We ran DFT-r2SCAN on Sc2TiN2 [R-3m] and found that its formation energy from the elements is -1.66 eV atom⁻¹.

When MnAu2Ga [Fm-3m] is calculated with DFT-HSE06, the volume per atom is 16.8 Å3/atom.

We ran MS-PBEl on NiCuZnAl [P4mm] and found that its average DOS within approximately ±0.2 eV of the Fermi level is 0.336 states/eV per atom and its mean Fermi velocity ⟨vF⟩ is 8.171 10⁵ m/s.

We ran DFT-r2SCAN on AlSc2In3N6 [P3m1] and found that its formation energy from the elements is -0.85 eV atom⁻¹.